## P21/c monoclinic phase of Hf₀.₅Zr₀.₅O₂ with Zn dopants at 3.12% of cation sites and charge-neutralizing O vacancies at 1.56% of sites, epitaxially strained to the (001) plane of the polar phase at 0% biaxial strain, in its own lowest-energy orientation, single Zr₁₆Hf₁₅ZnO₆₃ SQS
r2SCAN+rVV10 results
remark: not checked against measurements
one third of the trace of the static dielectric tensor at fixed strain: 18.4
ε_⊥ at constant strain (long axis ∥ film normal, twofold axis in the film plane): 15.6
⟨ε_∞⟩: 4.72
smallest eigenvalue of the static ε_r tensor at zero strain change: 15.3
intermediate principal static dielectric constant at constant strain: 19.7
maximum principal value of the clamped static dielectric tensor (constant strain): 20.2

## bare RuAl(110), C atom (bonded to O and Mo, and to 2 Ru and Al of the surface; one of 2 alike) of intact adsorbed Mo(CO)6, coverage 1.00 per nm²
r2SCAN on r2SCAN+rVV10 geometries results
remark: at best metastable, as a reacted form is lower
atoms-in-molecules (AIM) charge on C in the ground state: 0.25 e
net Bader charge of the core-ionized carbon atom, core-hole charge included: -0.38 e
increase in the adsorbate's Bader electron population with the core hole (an overestimate of the charge transfer): 1.04
initial-state ΔBE(C 1s) range across like atoms (max − min): 0.13 eV

## gas-phase dissociation Mo(NtBu)H⁻ → MoH⁻ + NtBu
ωB97M-V//ωB97X-D3(BJ) results
remark: not checked against measurements; a ground state's spin is unsure
fragmentation energy at 0 K: 4.35 eV

## polar orthorhombic (Pca21) Hf0.5Zr0.5O2 with Sc on 6.25% of the cation sites and compensating vacancies on 1.56% of the O sites, clamped to the polar phase's (111) plane at +3% biaxial strain, in its own lowest orientation, one quasi-random Hf15Zr15Sc2O63 cell
HSE06 on r2SCAN+rVV10 geometries results
remark: not checked against measurements
E_HOMO − E_HOMO(polar Pca2_1 film), anion-aligned: 0.00 eV
anion-aligned conduction band edge, with the polar Pca21 film's conduction band edge as zero: 0.00 eV

## amorphous In-Ga-Zn-O (In:Ga:Zn = 2:1:3), O atom (neighbours Ga at 1.90 Å (which has 5 O), In at 2.04 Å (5 O), In at 2.15 Å (6 O), Zn at 2.36 Å (4 O); 2.34 Å from the defect) at interstitial H (charge -1; as H on metal; nearest metals Zn at 1.6 Å, Zn at 1.7 Å, In at 2.9 Å, In at 3.1 Å and Zn at 3.3 Å)
r²SCAN results
remark: not checked against measurements; a learned potential made the glass; usually not the lowest form at this charge; without the cell's charged background, about 0.2 eV higher per unit of positive charge; with the core hole its sign may differ
initial-state oxygen 1s core-electron binding energy minus its mean value in the film without defects: -0.17 eV
initial-state contribution to the O 1s binding energy shift, referenced to the same atom with no defect present: -0.65 eV

## amorphous Si₃N₄ film surface with NH₂ and NH site densities of 4.3 and 4.3 nm⁻², respectively, tetrakis(dimethylamido)hafnium adsorbed on a full inhibitor layer of 1,2,4-triazole (bound by triazole + NH2* → C2H2N3* + NH3; 3.4 per nm²), less one molecule per cell,, lateral cell area: 1.16 nm²
rev-vdW-DF2//r2SCAN+rVV10 results
remark: not checked against measurements; one patch of a glass that a learned potential made; the slab has a lower form
energy change on adsorption of the intact molecule (negative if bound): -1.06 eV

## quartz (SiO₂) [#154], nearest-neighbor As(Si)–As(Si) pair, charge +1, spin 1/2, about C1 symmetry, nucleus: As with 4 O at 1.68 Å, part of the defect, 3.15 Å from the atom with the most spin
DD-PBE0 on HSE06 geometries results
remark: this charge is never the stable one; the isotropic part lacks core polarization
A_iso(⁷⁵As): -29.8 MHz
⁷⁵As anisotropic hyperfine constant b (A∥ = a + 2b): 4.27 MHz

## Cu2O(100) with 5.6 bridging OH per nm² (a model of copper's native oxide), reaction [C4H10O3P]* + Ru(tmm)(CO)3 → [C4H10O3P]Ru(tmm)(CO)2* + CO (Ru(tmm)(CO)3 = tricarbonyl(trimethylenemethane)ruthenium) at a full inhibitor layer of butylphosphonic acid (bound by BuPO3H2 + OH* → PC4H10O3* + H2O; 5.6 per nm²), less one molecule per cell,, 1.43 nm² cell, gas at 10 Pa
transition-state theory on rev-vdW-DF2//r2SCAN+rVV10 results
remark: not checked against measurements; from a constrained structure, not a true saddle; other bonds change too; the final products' energy is unknown; the reference layer relaxed to a lower form; with estimated vibrations
base-10 logarithm of the per-site net rate in s⁻¹ at 150 °C, assuming no competing reactions: -53.4
base-10 logarithm of the per-site net rate in s⁻¹ at 250 °C, assuming no competing reactions: -43.4
base-10 logarithm of the per-site net rate in s⁻¹ at 350 °C, assuming no competing reactions: -36.7

## monoclinic HfO₂, Re(Hf) center, overall spin moment 3 μB when the defect charge is 0, 2 μB when it is -1
HSE06 results
remark: such values missed their lab check
energy released on relaxing charge state 0 from the equilibrium geometry of charge state -1 to its own: 0.85 eV
mean number of phonons emitted (Huang–Rhys factor) on relaxing in charge state 0 from the charge -1 geometry: 16
ħΩ (charge 0, 0/-1 configuration coordinate): 46 meV
energy released on relaxing charge state -1 from the equilibrium geometry of charge state 0 to its own: 0.81 eV
mean number of phonons emitted (Huang–Rhys factor) on relaxing in charge state -1 from the charge 0 geometry: 16
ħΩ (charge -1, 0/-1 configuration coordinate): 43 meV

## gas-phase dissociative electron attachment e⁻ + ZnMe(NMe2) → ZnMe⁻ + NMe2
CCSD(T)//ωB97X-D3(BJ) results
remark: not checked against measurements
thermodynamic energy threshold E_thr at 0 K: 2.34 eV

## clean Ru(0001), F atom (bonded to 3 Ru of the surface) of adsorbed atomic F, coverage = 0.99/nm2
PBEsol ΔSCF on r2SCAN+rVV10 geometries results
remark: its lab check passed, but had no case like this
F 1s XPS peak position on a Fermi-referenced binding-energy scale calibrated with one measured line: 683.30 eV

## atomic H adsorbed on bare rutile SnO2(110), coverage 0.78 per nm²
r2SCAN+rVV10 results
remark: not checked against measurements; a self-trapped state could be lower; the gap nearly closes, so it's sensitive to the cell and method; depends on the slab's thickness
adsorption energy E_ads (negative = exothermic): -3.64 eV
binding energy relative to ½ H₂ (negative = more stable than ½ H₂): -1.30 eV

## 4H-SiC [#186], Be(C) center, polytype 4H, cubic (k) C lattice site, charge state q = -2
r²SCAN results
radial distance R of the 4 nearest Si atoms from Be: 1.94 angstrom
Be–Si stretching force constant for the 4 nearest Si neighbors: 14.3 eV/Å²

## gas-phase dissociative ionization e⁻ + HNEtMe → C2H5⁺ + NHMe + 2 e⁻, parent molecule: ethylmethylamine
B2GP-PLYP-D3(BJ)//ωB97X-D3(BJ) results
remark: this method's mean absolute error is over its lab check's limit
thermodynamic energy threshold E_thr at 0 K: 11.44 eV

## reaction Ni(iPr-amd)2* → Ni(CH3CH(CH3)NC(CH2)NCH(CH3)CH3)(iPr-amd)* + H* on Ni/Si-terminated NiSi(111) precovered with 2.6 H per nm², 1.54 nm² cell, iPr-amd: N,N'-diisopropylacetamidinate
r2SCAN+rVV10//rev-vdW-DF2 results
remark: the same calculation in rev-vdW-DF2 missed its lab check on clean surfaces' barriers; the layer rearranges into a higher form than its reference, and a lower one may exist; it binds differently on the clean surface
ΔΔE_TS (covered − clean, each vs. gas phase): 0.64 eV

## amorphous InGaZnO₄ quenched at 3 K/ps, Ga atom (bonded to 5 O; 3.63 Å from the defect) at interstitial H (charge +1; as a hydroxyl; nearest metals Ga at 2.3 Å, In at 2.5 Å, In at 2.8 Å, In at 3.1 Å and Zn at 3.2 Å)
HSE06 on r2SCAN geometries results
remark: such values missed their lab check; a learned potential made the glass
C_Q(⁷¹Ga): -12.9 MHz

## isolated Ta⁰–W⁰ atom pair, different orbitals for different spins, lowest state found
scalar-relativistic r2SCAN results
remark: spin-contaminated, so the true ground state's may differ
number of unpaired electrons (n_α − n_β) at r = 0.45 Å: 1
number of unpaired electrons (n_α − n_β) at r = 0.5 Å: 1
number of unpaired electrons (n_α − n_β) at r = 2 Å: 1

## intermediate species in the vapor-phase ligand exchange of Ir(CH₂CHCH₂)(CO)₃ with Si₂H₆ producing IrH(CO)₃ and CH₂CHCH₂SiH₂SiH₃, singlet, Ir–C not yet broken, Ir–H already formed, no other reacting bond present
ωB97X-D3(BJ) results
r(Si–C) for the bond made in the reaction: 3.06 angstrom
Mayer bond order of the Si–C bond formed in the reaction: 0.10

## the reaction CH3C(CH3)NH* → CH3C(CH3)N* + H* on Mo(110)
harmonic transition-state theory on optB88-vdW//rev-vdW-DF2 results
remark: the same calculation in rev-vdW-DF2 missed its lab check on barriers
log10 of the forward rate constant in s⁻¹ at 200 °C: 8.6
log10 of the forward rate constant in s⁻¹ at 300 °C: 9.5
log10 of the forward rate constant in s⁻¹ at 400 °C: 10.2
log10(k_rev/s⁻¹) at 300 °C, per site at unit coverages: -0.9
log10 of the reaction probability per gas-surface collision at 300 °C: 0.0

## substitutional Bi on the Se site in freestanding 2H-WSe₂ monolayer
r2SCAN+rVV10 results
charge state with the lowest formation energy at midgap E_F: -1 e

## Si dangling-bond defect backed by Ge, O and Si, one each, near the interface of HfO₂/SiO₂ on Si₀.₇₅Ge₀.₂₅(001) strained to Si, 0.6 Å into the Si0.75Ge0.25 from interface 1, the upper (001) face of Si0.75Ge0.25 against SiO2, total charge 0, reaction: Si-H + H2O → Si-OH + H2
RPBE + transition-state theory with a kT/h prefactor results
remark: one path at one site in one model; the products have a lower arrangement; not checked against measurements
log10 of the backward rate constant in s⁻¹, including ZPE correction, at 125 °C: -5.9
log10 of the backward rate constant in s⁻¹, including ZPE correction, at 400 °C: 2.0

## surface reaction CHCCHC_ads → CCHC_ads + CH_ads over Ni(111)
optB88-vdW//rev-vdW-DF2 results
remark: the same calculation in rev-vdW-DF2 missed its lab check
activation energy from the adsorbed reactant: 1.27 eV

## amorphous Al₂O₃ surface bearing 7.2 OH groups per nm², MoO2Br2 adsorbed on a full inhibitor layer of acetic acid (bound by AcOH + OH* → C2H3O2* + H2O; 5.4 per nm²), lateral cell area: 1.11 nm²
r2SCAN+rVV10 results
remark: one patch of a glass that a learned potential made; the reference layer relaxed to a lower form; the slab has a lower form
closest approach of the molecule's Mo to any inhibitor O atom: 2.18 angstrom
height of the precursor Mo atom above the topmost heavy atom of the undisturbed layer: 1.4 angstrom
adsorbate net charge from Bader analysis: -0.08 e

## Al/Sc-terminated Al₃Sc(111) with an adlayer of Sc atoms, simulation cell of 1.16 nm² in the surface plane
r2SCAN+rVV10//rev-vdW-DF2 results
remark: not checked against measurements
mean formation energy per adsorbate under Sc-rich conditions (μ_Sc of the bulk solid) at 0.9 nm⁻²: 0.40 eV
mean formation energy per adsorbate under Sc-rich conditions (μ_Sc of the bulk solid) at 11.2 nm⁻²: 0.03 eV
mean formation energy per adsorbate under Sc-rich conditions (μ_Sc of the bulk solid) at 13.8 nm⁻²: 0.29 eV

## Zn+Hf co-substituted AlN in the zinc blende structure (cation site fractions: Zn 12.5%, Hf 12.5%), stress-free, Al₃₆Zn₆Hf₆N₄₈ SQS supercell, one configuration
HSE06 on r2SCAN+rVV10 geometries results
remark: not checked against measurements
valence band edge relative to the wurtzite VBM, with levels aligned at the anions: -0.29 eV
ΔE_c relative to wurtzite (anion-aligned): -0.26 eV

## Σ5 (001) twist grain boundary in rock-salt TiC
RPBE results
remark: not checked against measurements
specific grain boundary energy: 1.664 J m-2

## wurtzite Al₀.₇₅Sc₀.₂₅N with 8.33% of the anions replaced by As, zero stress, single Al₃₆Sc₁₂N₄₄As₄ SQS, monodomain state
HSE06 results
remark: not checked against measurements
piezoelectric constant e33: 2.22 C m⁻²
piezoelectric constant e31: -0.57 C m⁻²
piezoelectric constant e15: -0.21 C m⁻²
clamped-film piezoelectric coefficient e31,f: -1.57 C m⁻²

## tetragonal La₂IrIn₈ [#123], at the r2SCAN equilibrium geometry
r2SCAN + SOC + Boltzmann transport with a constant mean free path results
remark: the same calculation in r2SCAN missed its lab check; so anisotropic that a polycrystal's value can lie far from the mean
effective carrier density derived from the magnitude of the averaged Hall coefficient at 295 K: 1.70 ×10²² cm⁻³
carrier Hall mobility normalised to a mean free path of 1 nm at 295 K: 1.94 cm² V⁻¹ s⁻¹

## cubic Au [#225], Re substituting for Au at the (111) coherent twin boundary
r²SCAN results
μ(Re) at the nearest site to the fault plane: 2.17 Bohr magnetons
m_Re away from the fault (bulk-like site): 2.04 Bohr magnetons

## Σ33 (714)[11-2] symmetric tilt grain boundary in bcc Ta
PBEsol + SOC + Landauer transport results
remark: the same calculation in r2SCAN missed its lab check
resistance-area product: 1.01 fΩ m²
average probability of electron reflection: 64.1 %
area-normalized Landauer conductance: 0.6353 ×10¹⁵ S/m²

## H₁₂Si₁₀₈ model of a-Si:H with 10% H, reaction Si-H + HF → Si-F + H2 of one molecule with one Si-H bond, mean value for 3 representative bonds
r2SCAN+rVV10 results
remark: barely checked against measurements; a learned potential made the glass; probably about 0.2 eV too low, to judge by coupled cluster on molecules
transition-state energy above the molecule's lowest state beside the bond: 1.39 eV

## H_i near the pseudomorphic Si₀.₅Ge₀.₅/Si(001) interface, Si₀.₅Ge₀.₅ side of interface 1 at 7.4 Å, 1 Ge + 1 Si bonded (q = +1) and 1 Si bonded (q = -1)
HSE06 results
remark: one site in one model; this method missed its lab check; includes rebonding
configuration coordinate displacement ΔQ for the +1/-1 transition: 6.4 amu^½ Å